Crystal	Space group	Case	Theory	Remark	Result
Mg2ScTaO6	R3, #146	-	r2SCAN	-	r.m.s. amplitude of thermal vibration of Mg along the c-axis at T = 298 K 0.076 Å; 298 K rms displacement ⟨u_⊥c²⟩^(1/2) of magnesium atoms 0.071 Å; r.m.s. amplitude of thermal vibration of Sc along the c-axis at T = 298 K 0.064 Å; 298 K rms displacement ⟨u_⊥c²⟩^(1/2) of scandium atoms 0.062 Å; r.m.s. amplitude of thermal vibration of Ta along the c-axis at T = 298 K 0.055 Å; 298 K rms displacement ⟨u_⊥c²⟩^(1/2) of tantalum atoms 0.054 Å
TlPdF3	Pm-3m	-	r2SCAN	-	one-dimensional r.m.s. amplitude of vibration of thallium atoms at 298 K 0.167 Å; one-dimensional r.m.s. amplitude of vibration of palladium atoms at 298 K 0.081 Å; one-dimensional r.m.s. amplitude of vibration of fluorine atoms at 298 K 0.166 Å
ScCl3	R-3	electrons	r2SCAN + SOC	The electrons are so heavy that they may hop rather than move in bands, which the calculation assumes	thermopower at 600 K for a doping level of 1e+18 cm⁻³ -848 uV/K; thermopower at 600 K for a doping level of 1e+19 cm⁻³ -649 uV/K; thermopower at 600 K for a doping level of 1e+20 cm⁻³ -451 uV/K; thermopower at 600 K for a doping level of 1e+21 cm⁻³ -250 uV/K
Pd7Cu	Fm-3m	-	r2SCAN	-	Pd-projected ⟨ωph⟩ 145 1/cm; Cu-projected ⟨ωph⟩ 138 1/cm